SiO2 on Si0.75Ge0.25(110) strained to Si, Si dangling bond (backed by three Si, a centre of the Pb family) near the interface, 0.9 Å into the Si0.75Ge0.25 from interface 1, total charge 0, reaction: Si• + H2 → Si-H + H by r2SCAN+rVV10 (remark: one path at one site in one model; the same calculation in HSE06 missed its lab check) → reaction energy from isolated reactants to isolated products 1.20 eV